Simulation summary

| Formula | Symmetry | Method | Static-limit birefringence Δn(0) at the HSE06 independent-particle level | Long-wavelength refractive index (HSE06-IPA) |
|---|---|---|---|---|
| Sr3AlSb3 | Cmce, No. 64 | HSE06 with independent particles, at long wavelengths | 0.099 | 2.98 |
| Ag2SnTe2S | Cmc2_1, No. 36 | HSE06 with independent particles, at long wavelengths | 0.085 | 2.96 |
| MgCd2Te3 | Cc, No. 9 | HSE06 with independent particles, at long wavelengths | 0.004 | 2.46 |
| Nd3GaO6 | Cmc2_1, No. 36 | HSE06 with independent particles, at long wavelengths | 0.021 | 1.91 |
| stannite Cu2CdSiTe4 | - | HSE06 with independent particles, at long wavelengths | 0.081 | 2.94 |
| defect chalcopyrite cobalt thiogallate | - | HSE06 with independent particles, at long wavelengths | 0.013 | 2.31 |
| Tl3NbSe4 | I-43m, No. 217 | HSE06 with independent particles, at long wavelengths | 0.000 | 2.80 |
| PbGa2O4 | Ama2 | HSE06 with independent particles, at long wavelengths | 0.020 | 1.89 |
| Cu2SiS3 | Cmc2_1, No. 36 | HSE06 with independent particles, at long wavelengths | 0.079 | 2.53 |
| Cu2SiTe3 | Cmc2_1, No. 36 | HSE06 with independent particles, at long wavelengths | 0.122 | 3.11 |